Relaxed structures from a DFT study of Bi on Si's site next to Pt on Si's site in Si (Fd-3m)

They can include metastable forms and reference structures, such as a clean host or a free molecule. Learned potentials proposed many of the starting structures, and made any amorphous part.

A periodic cell (BiPtSi254, net moment 3 μB), relaxed in HSE06:
256
Lattice="-10.8781 10.8781 10.8781 10.8781 -10.8781 10.8781 10.8781 10.8781 -10.8781" pbc="T T T"
Si 9.521 9.523 -9.517
Si 10.883 8.165 -8.159
Si 8.158 10.879 -8.158
Si 9.527 6.809 -6.798
Si 5.439 5.447 -5.439
Si 8.159 8.162 -5.44
Si 4.082 4.106 -4.054
Si 9.521 4.081 -4.078
Si 6.799 6.804 -4.078
Si 12.237 6.791 -4.09
Si 9.515 9.52 -4.08
Si 6.784 12.239 -4.093
Si 4.077 14.955 -4.078
Si 5.44 2.723 -2.714
Si 10.879 2.719 -2.719
Si 16.309 2.719 -2.715
Si 8.157 5.439 -2.72
Si 13.594 5.424 -2.737
Si 2.716 5.457 -2.704
Si 10.876 8.147 -2.733
Si 5.437 8.162 -2.719
Si 2.72 10.879 -2.719
Si 8.138 10.881 -2.739
Si 5.438 13.598 -2.721
Si 2.72 16.301 -2.703
Si 4.08 1.362 -1.355
Si 14.952 1.358 -1.357
Si 1.359 4.081 -1.359
Si 6.799 4.081 -1.356
Si 12.237 4.079 -1.361
Si 17.678 4.076 -1.362
Si 4.079 6.809 -1.351
Si 9.516 6.8 -1.361
Si 14.96 6.774 -1.386
Si 1.361 9.523 -1.357
Si 6.798 9.52 -1.362
Si 12.226 9.515 -1.376
Si 4.08 12.238 -1.36
Si 9.496 12.237 -1.382
Si 4.077 17.676 -1.357
Si 1.357 20.395 -1.355
Si 9.528 1.361 -1.35
Si 1.358 14.947 -1.35
Si -0.001 0.003 0.001
Si 5.438 0.001 0.002
Si 10.882 -0.002 0.005
Si 16.31 0.001 0.006
Si 2.716 2.72 0.001
Si 8.158 2.719 0.002
Si 13.594 2.719 0
Si 0.001 5.439 0.001
Si 5.431 5.435 0.001
Si 10.875 5.438 -0.003
Si 16.318 5.434 -0.003
Si 8.144 8.147 -0.001
Si 13.585 8.123 -0.044
Si 2.718 8.165 0.006
Si 0 10.881 0
Si 5.44 10.879 0
Si 10.829 10.853 -0.049
Si 2.722 13.593 0.005
Si 0 16.317 0.002
Si 9.502 9.515 1.349
Si 4.073 -1.354 1.36
Si 9.517 -1.361 1.36
Si 14.953 -1.361 1.361
Si 1.36 1.359 1.361
Si 6.798 1.36 1.361
Si 12.238 1.359 1.361
Si 17.676 1.359 1.36
Si -1.35 4.069 1.359
Si 4.074 4.077 1.361
Si 9.517 4.079 1.36
Si 14.958 4.075 1.357
Si 1.36 6.799 1.36
Si 6.787 6.791 1.36
Si 12.239 6.791 1.362
Si -1.356 9.517 1.357
Si 4.08 9.522 1.361
Si 1.36 12.237 1.361
Si 6.799 12.241 1.357
Si -1.36 14.959 1.36
Si 4.08 14.958 1.36
Si 1.359 17.677 1.361
Si 5.43 -2.711 2.72
Si 16.316 -2.718 2.72
Si 2.717 0.002 2.721
Si 8.158 -0.001 2.719
Si 13.595 -0.001 2.718
Si 0.004 2.715 2.722
Si 5.432 2.714 2.719
Si 10.877 2.719 2.717
Si 16.317 2.718 2.719
Si -2.703 5.422 2.721
Si 2.718 5.439 2.721
Si 8.14 5.424 2.717
Si 13.595 5.43 2.718
Si 10.833 8.123 2.707
Si 0.001 8.159 2.719
Si 5.437 8.159 2.72
Si -2.711 10.88 2.718
Si 2.72 10.88 2.718
Si 8.158 10.881 2.717
Si 0 13.598 2.717
Si 5.44 13.598 2.719
Si -2.705 16.335 2.717
Si 2.72 16.317 2.719
Si 4.078 -4.078 4.079
Si 9.515 -4.079 4.078
Si 14.954 -4.079 4.076
Si 1.36 -1.356 4.081
Si 6.797 -1.358 4.079
Si 12.238 -1.361 4.076
Si 17.675 -1.359 4.078
Si -1.361 1.36 4.081
Si 4.075 1.359 4.081
Si 9.521 1.358 4.075
Si 14.951 1.36 4.074
Si -4.079 4.077 4.078
Si 1.359 4.08 4.081
Si 6.788 4.071 4.08
Si 12.235 4.075 4.081
Si -1.358 6.798 4.078
Si 4.078 6.801 4.078
Si 9.491 6.774 4.083
Si 14.954 6.788 4.077
Si -4.069 9.521 4.077
Si 1.359 9.524 4.074
Si 6.798 9.522 4.076
Si -1.356 12.241 4.081
Si 4.08 12.237 4.076
Si 9.502 12.249 4.083
Si -4.055 14.984 4.083
Si 1.361 14.955 4.075
Si 12.104 9.383 4.215
Si 2.719 -2.719 5.438
Si 8.159 -2.718 5.436
Si 13.597 -2.718 5.439
Si -0.001 0.001 5.441
Si 5.438 0 5.438
Si 10.883 0.001 5.433
Si 16.308 0 5.43
Si -2.721 2.72 5.439
Si 2.718 2.72 5.441
Si 8.162 2.719 5.432
Si 13.597 2.718 5.439
Si -5.438 5.436 5.441
Si -0.001 5.44 5.439
Si 5.435 5.438 5.438
Si 10.874 5.434 5.44
Si -2.717 8.157 5.441
Si 2.719 8.168 5.43
Si 8.15 8.158 5.44
Si 0.001 10.879 5.439
Si 5.437 10.878 5.439
Si -2.714 13.601 5.44
Si 2.718 13.592 5.433
Si 0 16.313 5.432
Si 5.437 16.317 5.436
Si 10.876 -5.425 5.451
Si 13.606 8.117 5.481
Si -5.398 10.869 5.481
Si 10.833 10.891 5.475
Si 8.144 13.599 5.451
Si 9.516 -6.797 6.798
Si 6.799 -4.08 6.794
Si 12.237 -4.068 6.807
Si 4.076 -1.357 6.798
Si 9.527 -1.36 6.789
Si 14.956 -1.359 6.797
Si 1.356 1.363 6.8
Si 6.806 1.36 6.788
Si 12.237 1.359 6.799
Si -1.359 4.078 6.799
Si 4.077 4.082 6.798
Si 9.516 4.076 6.8
Si -4.079 6.798 6.8
Si 1.358 6.813 6.785
Si 6.793 6.798 6.8
Si 12.231 6.772 6.826
Si -6.802 9.521 6.81
Si -1.358 9.52 6.8
Si 4.078 9.52 6.797
Si 9.491 9.515 6.824
Si -4.053 12.244 6.826
Si 1.36 12.238 6.799
Si 6.787 12.238 6.807
Si 4.079 14.949 6.789
Si 8.173 0.003 8.141
Si 5.45 2.721 8.145
Si 2.716 5.459 8.139
Si 10.875 -8.156 8.16
Si 8.157 -5.438 8.159
Si 5.439 -2.72 8.151
Si 10.879 -2.712 8.163
Si 2.716 0.003 8.159
Si -0.002 2.721 8.161
Si 10.878 2.718 8.159
Si -2.719 5.438 8.16
Si 8.158 5.44 8.158
Si -5.438 8.157 8.162
Si -0.001 8.159 8.158
Si 5.435 8.16 8.16
Si 10.874 8.158 8.165
Si -8.161 10.88 8.168
Si -2.703 10.877 8.175
Si 2.718 10.877 8.159
Si 8.14 10.881 8.174
Si 9.516 -9.518 9.519
Si 9.521 -4.08 9.517
Si 6.823 -1.363 9.492
Si 4.082 1.371 9.503
Si 9.519 1.36 9.517
Si -4.08 4.078 9.52
Si 1.36 4.101 9.497
Si 6.797 4.081 9.517
Si -1.359 6.799 9.52
Si 4.077 6.8 9.516
Si 9.516 6.798 9.522
Si -4.079 9.52 9.521
Si 1.359 9.517 9.518
Si 6.788 9.518 9.527
Si 5.475 0.013 10.834
Si 2.745 2.769 10.83
Si 8.158 -8.16 10.879
Si 8.164 -2.721 10.875
Si -2.718 2.721 10.877
Si 8.159 2.723 10.875
Si -5.44 5.44 10.878
Si -0.002 5.437 10.877
Si 5.45 5.453 10.877
Si -8.16 8.159 10.88
Si -2.721 8.159 10.878
Si 2.718 8.157 10.878
Si 8.162 8.166 10.879
Pt 1.142 1.577 12.021
Si 4.214 -1.495 12.105
Si 6.825 -4.106 12.232
Si 6.806 1.358 12.24
Si -1.382 4.101 12.238
Si 4.082 4.096 12.227
Si -4.094 6.813 12.237
Si 1.356 6.798 12.235
Si 6.806 6.81 12.238
Bi 2.663 0.056 13.542
Si 5.48 -2.761 13.607
Si -0.049 2.769 13.623
Si 5.475 2.764 13.585
Si 2.716 5.439 13.595
Si -2.74 5.459 13.595
Si -0.001 8.157 13.597
Si -4.08 4.082 14.956
Si 1.348 4.096 14.961
Si 4.214 1.493 15.093
Si 2.707 2.764 16.354
Si 1.361 1.358 17.685

A periodic cell (BiPtSi254, net moment 1 μB), relaxed in HSE06:
256
Lattice="-10.8781 10.8781 10.8781 10.8781 -10.8781 10.8781 10.8781 10.8781 -10.8781" pbc="T T T"
Si 9.539 9.542 -9.514
Si 10.891 8.174 -8.153
Si 8.164 10.885 -8.153
Si 9.536 6.817 -6.792
Si 6.802 9.526 -6.796
Si 5.444 5.45 -5.44
Si 10.884 5.455 -5.425
Si 8.162 8.165 -5.435
Si 4.081 4.103 -4.067
Si 9.529 4.084 -4.072
Si 6.8 6.805 -4.076
Si 12.235 6.819 -4.057
Si 9.513 9.525 -4.07
Si 6.774 12.24 -4.096
Si 10.883 2.721 -2.714
Si 8.157 5.437 -2.721
Si 13.597 5.431 -2.731
Si 5.427 8.158 -2.722
Si 10.874 8.187 -2.686
Si 8.121 10.879 -2.743
Si 5.428 13.599 -2.725
Si 2.72 16.307 -2.709
Si 4.079 1.361 -1.362
Si 6.794 4.078 -1.359
Si 12.243 4.08 -1.358
Si 4.07 6.801 -1.357
Si 9.51 6.795 -1.358
Si 14.955 6.786 -1.377
Si 6.782 9.514 -1.365
Si 4.073 12.24 -1.361
Si 9.463 12.219 -1.367
Si 1.359 14.953 -1.353
Si 6.779 14.965 -1.366
Si 9.527 1.362 -1.349
Si 0.008 0.013 -0.003
Si 5.437 0.001 0
Si 10.88 -0.001 0.007
Si 16.317 0.005 0.004
Si 2.71 2.712 -0.003
Si 8.154 2.717 0.001
Si 13.604 2.719 -0.002
Si 5.404 5.41 -0.003
Si 10.874 5.436 -0.001
Si 8.082 8.09 -0.011
Si 13.576 8.138 -0.031
Si 2.714 8.158 0.002
Si 0.005 10.872 -0.005
Si 5.429 10.876 -0.002
Si 2.719 13.599 0.005
Si 8.129 13.6 -0.017
Si 0.006 16.324 0.001
Si 10.662 10.834 0.092
Si 4.078 -1.357 1.362
Si 9.513 -1.359 1.363
Si 14.959 -1.356 1.36
Si 1.364 1.358 1.363
Si 6.794 1.359 1.363
Si 12.24 1.361 1.357
Si 17.682 1.362 1.36
Si -1.346 4.066 1.359
Si 4.059 4.06 1.364
Si 9.513 4.076 1.359
Si 14.966 4.076 1.357
Si 1.359 6.793 1.36
Si 6.747 6.754 1.362
Si 12.236 6.789 1.364
Si 9.391 9.416 1.376
Si -1.35 9.51 1.357
Si 4.072 9.518 1.359
Si 1.359 12.239 1.358
Si 6.785 12.237 1.356
Si -1.351 14.965 1.361
Si 4.074 14.965 1.363
Si 1.362 17.685 1.363
Si 5.436 -2.715 2.723
Si 16.326 -2.709 2.719
Si 2.722 0.001 2.726
Si 8.152 -0.001 2.724
Si 13.596 0.001 2.714
Si 0.007 2.712 2.727
Si 5.428 2.709 2.724
Si 10.876 2.718 2.715
Si 16.323 2.719 2.722
Si -2.698 5.419 2.723
Si 2.712 5.431 2.725
Si 8.133 5.416 2.717
Si 13.599 5.428 2.715
Si 5.421 8.148 2.719
Si 10.822 8.106 2.713
Si 0.003 8.152 2.723
Si -2.7 10.879 2.717
Si 2.717 10.882 2.716
Si 8.118 10.856 2.724
Si 0.006 13.605 2.721
Si 5.433 13.599 2.717
Si -2.689 16.346 2.719
Si 2.72 16.327 2.726
Si 4.078 -4.069 4.09
Si 14.961 -4.067 4.081
Si 1.365 -1.35 4.093
Si 6.793 -1.359 4.088
Si 12.238 -1.359 4.072
Si -1.357 1.362 4.09
Si 4.074 1.356 4.092
Si 9.518 1.359 4.077
Si 14.951 1.361 4.07
Si -4.071 4.076 4.085
Si 1.358 4.075 4.091
Si 6.786 4.066 4.083
Si 12.235 4.075 4.077
Si -1.353 6.79 4.086
Si 4.069 6.794 4.083
Si 9.485 6.762 4.09
Si 14.959 6.787 4.073
Si -4.058 9.519 4.075
Si 1.36 9.524 4.073
Si 6.77 9.509 4.09
Si -1.349 12.242 4.081
Si 4.074 12.24 4.076
Si -4.033 14.994 4.092
Si 1.361 14.969 4.087
Si 12.108 9.391 4.188
Si 8.163 -2.726 5.432
Si 13.596 -2.715 5.436
Si 10.883 0 5.431
Si 16.303 0.002 5.428
Si 8.159 2.717 5.438
Si 13.595 2.718 5.435
Si -5.435 5.436 5.44
Si 5.436 5.437 5.441
Si 10.876 5.428 5.441
Si -2.711 8.155 5.443
Si 2.717 8.17 5.431
Si 8.146 8.156 5.44
Si 0.005 10.88 5.44
Si 5.425 10.881 5.443
Si -2.701 13.603 5.445
Si 2.718 13.598 5.436
Si 2.721 -2.706 5.46
Si 0.002 0.006 5.455
Si 5.432 0 5.458
Si -2.714 2.721 5.453
Si 2.718 2.718 5.455
Si 0.001 5.433 5.454
Si 13.607 8.123 5.463
Si -5.389 10.87 5.471
Si 10.835 10.886 5.456
Si 6.799 -4.079 6.795
Si 12.236 -4.1 6.768
Si 9.528 -1.365 6.784
Si 14.951 -1.358 6.796
Si 4.063 -1.34 6.836
Si 1.355 1.367 6.823
Si 6.803 1.363 6.801
Si 12.237 1.359 6.797
Si -1.348 4.068 6.827
Si 4.08 4.084 6.806
Si 9.521 4.074 6.801
Si 14.951 4.079 6.795
Si -4.077 6.799 6.799
Si 1.361 6.817 6.787
Si 6.794 6.798 6.803
Si 12.234 6.778 6.815
Si -1.355 9.522 6.8
Si 4.073 9.523 6.802
Si 9.494 9.517 6.814
Si -4.048 12.245 6.822
Si 1.362 12.24 6.801
Si 6.805 12.24 6.781
Si 4.082 14.954 6.789
Si 8.166 -5.445 8.142
Si 10.882 -2.734 8.139
Si 8.178 0 8.141
Si 2.721 5.466 8.141
Si 5.445 13.598 8.148
Si 13.591 -5.428 8.162
Si 5.44 -2.716 8.159
Si 2.701 0.027 8.214
Si 13.595 0 8.158
Si 0.008 2.711 8.208
Si 5.447 2.727 8.163
Si 10.881 2.717 8.16
Si -2.72 5.439 8.164
Si 8.169 5.444 8.155
Si -5.438 8.16 8.156
Si 0.001 8.163 8.158
Si 5.44 8.168 8.158
Si 10.88 8.163 8.156
Si -2.702 10.878 8.174
Si 2.717 10.88 8.163
Si 8.146 10.886 8.164
Si -5.44 13.599 8.155
Si 9.52 -9.514 9.512
Si 6.805 -6.8 9.508
Si 12.236 -6.802 9.511
Si 9.524 -4.087 9.506
Si 6.826 -1.359 9.496
Si 12.237 -1.37 9.508
Si 9.524 1.356 9.517
Si 1.39 4.111 9.521
Si 6.814 4.09 9.516
Si -6.804 6.806 9.517
Si -1.361 6.806 9.518
Si 4.087 6.81 9.515
Si 9.525 6.806 9.519
Si -4.081 9.522 9.519
Si 1.359 9.52 9.522
Si 6.797 9.527 9.523
Si 4.086 12.24 9.514
Si 1.312 -1.297 9.595
Si 4.073 1.407 9.551
Si 5.48 0.021 10.84
Si 8.162 -8.157 10.875
Si 5.443 -5.441 10.872
Si 10.879 -5.444 10.874
Si 8.169 -2.724 10.87
Si 8.17 2.726 10.875
Si 2.84 2.905 10.921
Si -5.449 5.447 10.877
Si 0.004 5.448 10.866
Si 5.518 5.515 10.867
Si -8.16 8.166 10.878
Si -2.723 8.162 10.877
Si 2.723 8.162 10.877
Si 8.192 8.196 10.876
Pt 1.225 1.528 11.844
Si 4.23 -1.498 12.107
Si 6.834 -4.11 12.23
Si 6.82 1.362 12.242
Si -1.377 4.084 12.2
Si 4.197 4.197 12.247
Si -4.086 6.805 12.235
Si 1.361 6.802 12.233
Si 6.85 6.852 12.241
Bi 2.676 0.073 13.519
Si -0.002 2.656 13.45
Si 5.492 -2.765 13.609
Si 5.507 2.777 13.592
Si -2.725 5.44 13.585
Si 2.736 5.453 13.591
Si 0 8.158 13.593
Si -1.348 1.346 14.895
Si 1.361 4.023 14.865
Si -4.077 4.079 14.947
Si -1.358 6.79 14.944
Si 4.229 1.495 15.078
Si -2.705 2.709 16.284
Si 2.712 2.758 16.33
Si -5.435 5.439 16.312
Si 0.012 5.403 16.266
Si -1.353 4.071 17.649
Si 4.078 -1.354 17.675
Si 1.363 1.357 17.666
Si 2.719 0.003 19.034
Si 0 2.72 19.023
Si 1.359 -1.355 20.395

A periodic cell (BiPtSi254, charge +1), relaxed in DD-r2SCAN (8.5% exact exchange):
256
Lattice="-10.8755 10.8755 10.8755 10.8755 -10.8755 10.8755 10.8755 10.8755 -10.8755" pbc="T T T"
Si 10.876 8.16 -8.157
Si 9.521 6.806 -6.794
Si 6.797 9.516 -6.797
Si 9.516 12.231 -6.801
Si 5.437 5.444 -5.438
Si 10.876 5.451 -5.427
Si 8.158 8.159 -5.435
Si 8.15 13.589 -5.449
Si 5.445 16.296 -5.43
Si 4.08 4.098 -4.063
Si 9.52 4.086 -4.073
Si 6.799 6.802 -4.075
Si 12.238 6.815 -4.063
Si 4.078 9.516 -4.078
Si 9.517 9.524 -4.075
Si 6.776 12.238 -4.099
Si 8.124 10.877 -2.751
Si 5.442 2.723 -2.713
Si 10.878 2.72 -2.717
Si 2.719 5.449 -2.709
Si 8.159 5.445 -2.715
Si 13.594 5.426 -2.73
Si 5.439 8.159 -2.716
Si 10.875 8.184 -2.694
Si 5.426 13.589 -2.724
Si 2.72 16.273 -2.679
Si 4.08 1.365 -1.355
Si 1.362 4.079 -1.361
Si 6.801 4.086 -1.355
Si 12.237 4.079 -1.36
Si 4.081 6.806 -1.354
Si 9.523 6.807 -1.352
Si 14.956 6.779 -1.38
Si 6.799 9.523 -1.358
Si 4.073 12.231 -1.359
Si 9.454 12.28 -1.42
Si 6.769 14.969 -1.375
Si 4.07 17.671 -1.351
Si 1.353 20.388 -1.355
Si 9.539 1.364 -1.335
Si 1.354 14.929 -1.335
Si 5.435 0.005 0.004
Si 10.888 0 0.014
Si 16.309 0.001 0.002
Si 21.745 -0.003 0.001
Si 2.721 2.724 0.001
Si 8.158 2.72 0.003
Si 13.597 2.717 -0.005
Si 0.003 5.435 -0.002
Si 10.877 5.437 0.002
Si 5.448 5.451 0.001
Si 13.589 8.131 -0.021
Si 2.718 8.16 0.001
Si 8.18 8.183 0.001
Si 5.433 10.875 0
Si 2.718 13.58 0.014
Si 8.118 13.616 -0.021
Si -0.003 16.311 0.003
Si 5.425 16.319 0.005
Si 2.713 19.033 0.004
Si 4.071 -1.353 1.359
Si 9.516 -1.355 1.363
Si 14.953 -1.358 1.361
Si 1.365 1.353 1.358
Si 6.797 1.362 1.362
Si 12.241 1.361 1.366
Si 17.673 1.357 1.357
Si -1.335 4.053 1.354
Si 4.085 4.086 1.36
Si 9.515 4.079 1.362
Si 14.956 4.073 1.354
Si 1.361 6.796 1.357
Si 6.812 6.815 1.364
Si 12.241 6.787 1.367
Si -1.355 9.513 1.354
Si 4.076 9.517 1.36
Si 9.55 9.571 1.368
Si 1.357 12.228 1.366
Si 6.789 12.243 1.352
Si -1.361 14.954 1.362
Si 4.073 14.953 1.363
Si 1.356 17.672 1.362
Si 5.423 -2.705 2.722
Si 10.874 -2.714 2.719
Si 16.312 -2.718 2.719
Si 2.718 0 2.72
Si 8.154 0.002 2.721
Si 13.594 -0.001 2.719
Si 19.03 -0.002 2.717
Si 0.014 2.704 2.719
Si 5.433 2.717 2.718
Si 10.87 2.717 2.722
Si 16.312 2.715 2.714
Si -2.679 5.397 2.721
Si 2.72 5.439 2.717
Si 8.144 5.426 2.72
Si 13.596 5.423 2.722
Si 10.854 8.131 2.714
Si 0.003 8.158 2.714
Si 5.437 8.157 2.719
Si -2.706 10.873 2.722
Si 2.719 10.875 2.719
Si 8.144 10.88 2.714
Si 0 13.599 2.722
Si 5.433 13.595 2.719
Si -2.709 16.324 2.72
Si 2.716 16.315 2.721
Si 4.077 -4.078 4.078
Si 14.954 -4.073 4.079
Si 1.36 -1.359 4.077
Si 6.796 -1.359 4.078
Si 12.235 -1.358 4.078
Si 4.076 1.358 4.077
Si 9.507 1.359 4.086
Si 14.948 1.36 4.073
Si 1.363 4.078 4.074
Si 6.787 4.072 4.082
Si 12.228 4.073 4.082
Si 17.674 4.069 4.071
Si -1.351 6.795 4.071
Si 4.077 6.797 4.078
Si 9.494 6.779 4.081
Si 14.961 6.768 4.086
Si -4.05 9.508 4.086
Si 1.358 9.522 4.072
Si 6.792 9.515 4.079
Si -1.355 12.241 4.081
Si 4.076 12.234 4.077
Si -4.063 14.974 4.081
Si 1.359 14.962 4.085
Si 12.123 9.308 4.285
Si 2.718 -2.718 5.438
Si 8.158 -2.72 5.435
Si 13.593 -2.718 5.437
Si -0.001 0 5.435
Si 5.436 0 5.438
Si 10.876 0.001 5.434
Si 16.301 -0.003 5.426
Si 2.718 2.719 5.434
Si 8.142 2.717 5.449
Si 13.589 2.715 5.437
Si 0.004 5.443 5.427
Si 5.434 5.435 5.44
Si 10.871 5.431 5.444
Si -2.703 8.149 5.445
Si 2.721 8.17 5.425
Si 8.15 8.156 5.438
Si 0.003 10.881 5.436
Si 5.437 10.876 5.437
Si -2.713 13.598 5.443
Si 2.718 13.592 5.434
Si 13.62 8.061 5.532
Si -5.346 10.849 5.53
Si 10.855 10.882 5.46
Si 6.799 -4.081 6.792
Si 12.238 -4.093 6.779
Si 4.078 -1.36 6.794
Si 9.521 -1.362 6.788
Si 1.351 1.367 6.79
Si 6.778 1.355 6.813
Si 12.231 1.357 6.798
Si -1.375 4.094 6.77
Si 4.07 4.077 6.8
Si 9.507 4.073 6.803
Si 14.945 4.069 6.799
Si -4.081 6.799 6.795
Si 1.355 6.82 6.775
Si 6.791 6.794 6.8
Si -6.791 9.508 6.826
Si -1.352 9.524 6.798
Si 4.077 9.516 6.797
Si 9.495 9.514 6.813
Si 1.361 12.238 6.798
Si 6.812 12.231 6.779
Si 4.081 14.947 6.788
Si 12.228 6.736 6.858
Si -4.02 12.24 6.857
Si 8.159 -5.441 8.149
Si 10.876 -2.73 8.143
Si 2.713 0.005 8.145
Si 8.166 -0.001 8.145
Si -0.022 2.74 8.12
Si 2.717 5.473 8.122
Si 5.448 13.593 8.143
Si 5.437 -2.719 8.151
Si 13.591 -0.002 8.155
Si 5.409 2.719 8.182
Si 10.873 2.715 8.159
Si -2.725 5.443 8.152
Si 8.148 5.434 8.16
Si -5.431 8.149 8.173
Si 0.004 8.169 8.15
Si 5.434 8.155 8.159
Si 10.871 8.151 8.163
Si -8.155 10.873 8.17
Si -2.681 10.873 8.195
Si 2.72 10.878 8.155
Si 8.145 10.875 8.167
Si 6.802 -6.803 9.508
Si 9.521 -4.083 9.508
Si 6.813 -1.362 9.496
Si 12.234 -1.367 9.508
Si 9.514 1.357 9.516
Si 1.314 4.145 9.451
Si 6.786 4.071 9.524
Si -1.376 6.826 9.5
Si 4.07 6.796 9.517
Si 9.507 6.792 9.521
Si -4.078 9.524 9.525
Si 1.362 9.521 9.517
Si 6.787 9.513 9.522
Si 4.085 12.235 9.508
Si 9.515 12.232 9.515
Si 1.367 -1.303 9.552
Si 4.02 1.353 9.553
Si -0.05 0.14 10.827
Si 2.575 2.775 10.823
Si 8.159 -8.16 10.874
Si 5.443 -5.445 10.872
Si 8.162 -2.725 10.872
Si 5.461 0.005 10.855
Si 10.876 -0.003 10.871
Si 8.156 2.717 10.878
Si 5.41 5.414 10.876
Si -0.023 5.477 10.854
Si 8.143 8.146 10.877
Si -2.726 8.169 10.88
Si 2.719 8.161 10.875
Si 4.287 -1.57 12.123
Si 6.859 -4.141 12.229
Pt 1.321 1.403 12.202
Si 6.805 1.352 12.242
Si 4.021 4.045 12.243
Si -1.429 4.148 12.19
Si -4.103 6.821 12.232
Si 1.351 6.806 12.227
Si 6.779 6.782 12.239
Si 9.508 9.509 12.235
Si -0.058 2.778 13.45
Si 5.533 -2.816 13.621
Si 5.46 2.739 13.588
Si -2.756 5.475 13.594
Si 2.713 5.451 13.59
Bi 2.827 -0.117 13.698
Si -1.325 1.353 14.895
Si 1.365 4.045 14.896
Si -4.077 4.078 14.946
Si -1.36 6.796 14.947
Si 4.28 1.468 15.156
Si -2.695 2.719 16.285
Si 2.711 2.739 16.335
Si -5.437 5.436 16.311
Si -0.001 5.414 16.286
Si 1.366 1.352 17.681
Si -1.353 4.071 17.662
Si 0.001 2.717 19.032
